When a neutral Sr-on-Pt antisite in SrCa3Pt (Pm-3m) (40-atom cell) is calculated with HSE06 hybrid DFT, the density of states N(E) averaged over approximately EF ± 0.4 eV is 0.591 states/eV per atom.

We ran r2SCAN meta-GGA on In substituting for Zn (next to 4 Al and 8 Pt) in Pt4Zn3Al (C2/m) (1 in 12) (remark: doubtful) and found that its density of states N(E) averaged over approximately EF ± 0.4 eV is 0.182 states/eV per atom.

When a neutral Si vacancy (site 2 of 2) in Ti2Si (P31m) (27-atom cell) is calculated with DFT-LDA, the density of states N(E) averaged over approximately EF ± 0.4 eV is 0.884 states/eV per atom.

When the Cr_Ir defect in Ir2 O7 Sc2 (#227) (1 of 8 replaced) is calculated with r2SCAN meta-GGA, the density of states N(E) averaged over approximately EF ± 0.4 eV is 0.307 states/eV per atom, the spin polarisation near the Fermi level is -44.66 %, the M_tot per cell is 2.885 μ_B and the maximum local spin moment is 2.359 μ_B.

When the Cu_Pt defect (6-fold site) in Pt3 Se4 (#141) (1 of 12 replaced) is calculated with HISS, the density of states N(E) averaged over approximately EF ± 0.4 eV is 0.266 states/eV per atom.

When Au1 Ge2 Zr1 (#129) is calculated with GGA-PBEsol, the density of states N(E) averaged over approximately EF ± 0.4 eV is 0.441 states/eV per atom.

We ran HSE06 hybrid DFT on TaMoRuCo2Rh3 (Pm) and found that its density of states N(E) averaged over approximately EF ± 0.4 eV is 0.416 states/eV per atom and its ΔH_mix relative to TaMoRuCo5 (Amm2) and TaMoRuRh5 (Amm2) is 24.07 meV per atom.

When the V_Se (q = 0) defect (site 3 of 3) in Pt1 S1 Se3 Ta1 (#156) (24-atom simulation cell) is calculated with r2SCAN+rVV10, the density of states N(E) averaged over approximately EF ± 0.4 eV is 0.385 states/eV per atom.